Formula, Space group, Case, Functional, Result
RhCo3N, Pm-3m, -, r²SCAN, c44 101.4 GPa; largest local magnetic moment (spin contribution) 1.835 μ_B; Poisson's ratio (Hill) 0.308; vL (polycrystal) 6.509 km s⁻¹; aggregate shear-wave velocity VS 3.427 km s⁻¹; elastic-constant Debye temperature TD 518.0 K
RaMgBiH, P3m1, -, PET-MAD-S 1.6 (machine-learned potential), c44 15.47 GPa; Poisson's ratio (Hill) 0.313; vL (polycrystal) 2.895 km s⁻¹; aggregate shear-wave velocity VS 1.511 km s⁻¹; elastic-constant Debye temperature TD 163.1 K
tetragonal Ni5PdPtRu, #123, -, PET-OMat-S (machine-learned potential), c44 114.4 GPa; Poisson's ratio (Hill) 0.310; vL (polycrystal) 5.075 km s⁻¹; aggregate shear-wave velocity VS 2.665 km s⁻¹; elastic-constant Debye temperature TD 383.0 K
MgHg4SeTe4, R3m, -, PET-OMat-S+D3(BJ) (machine-learned potential), c44 8.55 GPa; Poisson's ratio (Hill) 0.374; vL (polycrystal) 2.783 km s⁻¹; aggregate shear-wave velocity VS 1.248 km s⁻¹; elastic-constant Debye temperature TD 129.8 K
tetragonal In3AgAs2S2, #115, -, PET-MAD-S 1.6 (machine-learned potential), c44 17.34 GPa; Poisson's ratio (Hill) 0.365; vL (polycrystal) 3.812 km s⁻¹; aggregate shear-wave velocity VS 1.756 km s⁻¹; elastic-constant Debye temperature TD 197.6 K
tetragonal Sn2CuMgSb4, #82, -, PET-OMAD-S (machine-learned potential), c44 13.17 GPa; Poisson's ratio (Hill) 0.389; vL (polycrystal) 3.281 km s⁻¹; aggregate shear-wave velocity VS 1.401 km s⁻¹; elastic-constant Debye temperature TD 149.3 K
cubic LiRu2Nb, #225, using the NbRu2Zn cell parameters, PBEsol, c44 60.50 GPa; Poisson's ratio (Hill) 0.338; vL (polycrystal) 5.346 km s⁻¹; aggregate shear-wave velocity VS 2.648 km s⁻¹; elastic-constant Debye temperature TD 364.8 K
rhombohedral Ir3Ti4, #148, -, PET-OMat-S (machine-learned potential), c44 30.13 GPa; Poisson's ratio (Hill) 0.426; vL (polycrystal) 4.399 km s⁻¹; aggregate shear-wave velocity VS 1.582 km s⁻¹; elastic-constant Debye temperature TD 216.2 K
tetragonal Zn4CdS3Se2, #119, -, Stillinger-Weber (force field), c44 28.56 GPa; Poisson's ratio (Hill) 0.334; vL (polycrystal) 4.847 km s⁻¹; aggregate shear-wave velocity VS 2.421 km s⁻¹; elastic-constant Debye temperature TD 289.1 K
MnB2SiO6, R-3, -, PET-OMat-S (machine-learned potential), c44 50.38 GPa; Poisson's ratio (Hill) 0.274; vL (polycrystal) 8.531 km s⁻¹; aggregate shear-wave velocity VS 4.760 km s⁻¹; elastic-constant Debye temperature TD 759.9 K
Y2PtZn, P4/mmm, -, SevenNet-l3i5 (machine-learned potential), c44 24.15 GPa; Poisson's ratio (Hill) 0.376; vL (polycrystal) 3.719 km s⁻¹; aggregate shear-wave velocity VS 1.656 km s⁻¹; elastic-constant Debye temperature TD 197.3 K
rhombohedral Al3CuNb2, #166, -, MACE-MPA-0 (machine-learned potential), c44 85.29 GPa; Poisson's ratio (Hill) 0.243; vL (polycrystal) 6.675 km s⁻¹; aggregate shear-wave velocity VS 3.890 km s⁻¹; elastic-constant Debye temperature TD 516.9 K
MgZrPd2, Fm-3m, -, HSE03, c44 47.74 GPa; Poisson's ratio (Hill) 0.363; vL (polycrystal) 4.777 km s⁻¹; aggregate shear-wave velocity VS 2.216 km s⁻¹; elastic-constant Debye temperature TD 287.1 K
tetragonal Pt5ScAs, #123, -, PET-OMat-S (machine-learned potential), c44 64.40 GPa; Poisson's ratio (Hill) 0.337; vL (polycrystal) 4.175 km s⁻¹; aggregate shear-wave velocity VS 2.068 km s⁻¹; elastic-constant Debye temperature TD 271.1 K
tetragonal CoMn2Si, #139, -, SevenNet-l3i5 (machine-learned potential), c44 161.0 GPa; Poisson's ratio (Hill) 0.318; vL (polycrystal) 5.994 km s⁻¹; aggregate shear-wave velocity VS 3.098 km s⁻¹; elastic-constant Debye temperature TD 461.4 K
tetragonal Ni4CoFe3, #123, -, EAM (force field), c44 106.7 GPa; Poisson's ratio (Hill) 0.324; vL (polycrystal) 5.174 km s⁻¹; aggregate shear-wave velocity VS 2.638 km s⁻¹; elastic-constant Debye temperature TD 392.9 K